Formula  Space group  Functional  Result
LiCaSb  Pnma  r2SCAN+rVV10  theoretical energy band gap 0.94 eV
ScCuSi  Pnma  r2SCAN+rVV10, for the best-conducting or the mean polarisation  lowest plasmon energy for the most conductive or the average polarisation 16.77 eV
NaZn2InTe4  Pmn21  r2SCAN  ΔEf -0.62 eV/atom
Cs2Pd3Bi3  P-6m2  PBEsol  ΔEf -0.33 eV/atom
KPtB  P-6m2  r2SCAN  energy width ΔE of the transparent range above the lowest plasmon resonance 0.00 eV; energy width of the hyperbolic regime 1.26 eV; metric chroma (C*) 21; color coordinate L* 64; red–green coordinate a* 0.00; b* -21
rhombohedral K2Sn2O3  R-3m  r2SCAN  theoretical energy band gap 1.35 eV
Rb2NaBiCl6  R-3  r2SCAN+rVV10  density 3.42 g/cm³; ΔE vs. competing phases 17 meV per atom; cohesive energy 3.19 eV/atom
Zr6OsBi2  P-62m  r2SCAN  V/N 22.7 A^3/atom